Simulation summary

Crystal, Symmetry, Method, Remark, Bulk modulus [GPa], lab value
CsAgBr3, I4/mmm, PET-OMat-S (machine-learned potential), -, 11, -
Sc₆Sb₅Te, C2/m, PBEsol, -, 72, -
K2LiScCl6, I4/m, PBEsol, -, 26, -
CrIn₂Se₄, Imma, PET-OMat-S (machine-learned potential), -, 47, -
RuCo₆Rh₂, Immm, MACE-MPA-0 (machine-learned potential), -, 207, -
K₄Zn₂PbSn, Amm2, PBEsol, -, 15, -
RuCo₂Ni₂RhAl₆, Pmm2, r²SCAN, -, 190, -
zinc-blende AlP, F-43m, PBEsol+D3(BJ), -, 91, bulk modulus 95 GPa
Mg2Hg2SeTe3, Pm, PBEsol, -, 40, -
Na₂TlPS₄, I-42m, PET-OMat-S (machine-learned potential), doubtful: the cell is unstable against strain in DFT, 24, -
CaYPTe, R3m, PBEsol, -, 60, -
Pb₄SSe₂Te, R3m, PET-OMat-S (machine-learned potential), -, 43, -